Computed values

According to vdW-DF-cx, the (010) ordered RuP0.5As0.5 surface [Pmc21] (d_slab = 6.5 Å) has a workfunction of 3.98 eV. At the DFT-PBEsol level, the (110) L10 GaMn surface [P4/mmm] (d_slab = 5.7 Å) shows a workfunction of 4.59 eV. Experimentally, the (0001) surface of Fe2O3 (R-3c) has a work function of 5.4 eV (α, single crystal, (0001) face, polished and annealed). According to DFT-PBE, a (0001) slab of diiron trioxide (Fe2O3) [R-3c] (d_slab = 6.6 Å) has a workfunction of 4.20 eV. According to DFT-PBE, the (10-10) surface of C14 ZrAl2 [P63/mmc] (13.7 Å film) has a workfunction of 3.81 eV. At the DFT-PBE level, a (11-20) film of MnSb (about 8 Å thick) shows a workfunction of 4.27 eV. At the DFT-PBE level, the (110) NiPdCo surface [I4mm] (d_slab = 7.3 Å) shows a workfunction of 4.57 eV. At the DFT-r2SCAN level, a Te substitutional on Br (Te_Br) in a sheet of nickelous bromide (NiBr2) (1-in-24 replacement) (remark: doubtful) shows a workfunction of 5.83 eV. According to DFT-PBEsol, the (101) γ-titanium monoaluminide surface [P4/mmm] (d_slab = 6.9 Å) has a workfunction of 4.38 eV. At the DFT-PBE level, the (0001) hexagonal GaMn3 surface (d_slab = 6.3 Å) (remark: not the ground state; doubtful) shows a workfunction of 4.54 eV. At the r²SCAN+rVV10 level, the (101) TlNi2Se2 surface [I4/mmm] (d_slab = 11.0 Å) shows a workfunction of 4.97 eV. In experiments on the (001) surface of Mo (Im-3m), the work function is 4.5 eV (single crystal, (001) face, thermionic emission). At the DFT-PBE level, the (001) bcc molybdenum surface (d_slab = 6.3 Å) shows a workfunction of 3.82 eV. At the PBE+D3(BJ) level, a sheet of NiNb2S5 [Cmcm] (2 layers) shows a workfunction of 5.62 eV. At the DFT-PBE level, the (100) Pd2CaP2 surface [I4/mmm] (d_slab = 6.2 Å) shows a workfunction of 3.81 eV. At the DFT-PBE level, the (11-20) AgCo surface [R-3m] (d_slab = 5.4 Å) shows a workfunction of 4.23 eV. According to DFT-PBEsol, the (010) surface of NbWMo [Fmm2] (6.8 Å film) has a workfunction of 4.77 eV. At the DFT-PBEsol level, a (010) film of TiSi (about 8 Å thick, with Ta for the outermost Ti) shows a workfunction of 4.04 eV. According to DFT-PBEsol, the (100) NbVO4 surface [Imm2] (d_slab = 7.9 Å) has a workfunction of 4.10 eV. According to DFT-PBEsol, the (010) surface of FeAsCl [Pmn21] (5.7 Å film) (remark: doubtful) has a workfunction of 4.78 eV. At the DFT-PBEsol level, the (010) ordered Mg0.5Zn0.5O surface [Cmmm] (d_slab = 3.9 Å) shows a workfunction of 4.76 eV. According to DFT-PBE, the (11-20) PtCoSi4 surface [R-3m] (d_slab = 3.9 Å) has a workfunction of 4.72 eV. At the AM05 level, the (010) ordered Hf0.5Ti0.5Si2 surface [Amm2] (d_slab = 5.4 Å) shows a workfunction of 4.22 eV. At the DFT (LDA) level, the (100) MoW2Nb2 surface [C2/m] (d_slab = 12.9 Å) shows a workfunction of 3.88 eV. At the PBE+D3(BJ) level, a sheet of HfTe2 [P-3m1] (2 layers) shows a workfunction of 4.75 eV. At the DFT-PBE level, the (100) Nb4CN2 surface [I-4m2] (d_slab = 4.4 Å) shows a workfunction of 3.00 eV. At the DFT (LDA) level, the (001) ReSTe surface [F-43m] (d_slab = 15.1 Å) shows a workfunction of 4.85 eV. At the DFT-r2SCAN level, the (010) NiPdSi surface [Amm2] (d_slab = 16.9 Å) shows a workfunction of 4.90 eV. At the DFT-PBEsol level, a (100) slab of platinum dibismuthide (PtBi2) [I4/mmm] (d_slab = 8.5 Å) shows a workfunction of 4.45 eV. According to HSE03, the (001) surface of W2MoSi6 [C222] (13.2 Å film) has a workfunction of 4.15 eV. At the PW91 level, a thin (010)-oriented layer of NiCoSi2 (≈12-Å-thick layer with the outermost Co substituted by Pt, indices in the ordered crystal's lattice basis) shows a workfunction of 4.36 eV. According to DFT (LDA), an atomically thin sheet of WReS4 [Pm] (2-layer slab) has a workfunction of 4.54 eV. According to DFT-PBEsol, a thin (110)-oriented layer of columbium carbide (NbC) (thickness ≈ 13 Å, Ti substituted for the outermost Nb) has a workfunction of 3.65 eV. In experiments on VB2 (P6/mmm), the work function is 3.88 eV (probably effective work function, thermionic emission). At the DFT-PBEsol level, the (11-20) AlB2-type vanadium diboride surface (d_slab = 9.0 Å) shows a workfunction of 5.28 eV.